DFT results

a-In-Zn-O (cation ratio In:Zn = 1:1), O vacancy holding one H (charge 0; as H on metal; the missing O was bonded to 2 In and 1 Zn; nearest metals Zn at 1.9 Å, In at 2.1 Å, In at 2.9 Å, In at 3.2 Å and In at 3.4 Å) by HSE06 (remark: not checked against measurements; a learned potential made the glass; it may ionize in a larger cell) -> energy relative to the average of the two neighboring charge states (positive if this form is never stable) 1.36 eV